the gas-phase oxidative addition Ir(C2H4)Cp + H2O → IrH(C2H4)Cp(OH) / transition-state theory with Eckart tunneling on PW6B95-D3(BJ)//ωB97X-D3(BJ) (remark: the same calculation in ωB97M-V missed its lab check on rates; may be far slower at low pressure) / log10 rate constant (cm3 molecule-1 s-1, 100 °C, high-P limit): -15.7 / log10 rate constant (cm3 molecule-1 s-1, 200 °C, high-P limit): -15.3 / log10 rate constant (cm3 molecule-1 s-1, 300 °C, high-P limit): -15.0 / log10 rate constant (cm3 molecule-1 s-1, 400 °C, high-P limit): -14.8
the gas-phase oxidative addition Ni(CO)3 + Si2H6 → Ni(SiH3)2(CO)3 / transition-state theory with Eckart tunneling on PW6B95-D3(BJ)//ωB97X-D3(BJ) (remark: the same calculation in ωB97M-V missed its lab check on rates; may be far slower at low pressure) / log10 rate constant (cm3 molecule-1 s-1, 100 °C, high-P limit): -15.6 / log10 rate constant (cm3 molecule-1 s-1, 200 °C, high-P limit): -15.2 / log10 rate constant (cm3 molecule-1 s-1, 300 °C, high-P limit): -14.9 / log10 rate constant (cm3 molecule-1 s-1, 400 °C, high-P limit): -14.7